First-principles data

Al on Ga's site next to a vacancy of Ga in wurtzite GaN in P63mc (net spin 2 μB at charge -1 and 1 μB at charge -2) was studied in HSE06, where its total mass-weighted distortion ΔQ (-1/-2) equals 1.60 amu^½ Å and its maximum atomic displacement between charge states -1 and -2 equals 0.10 Å.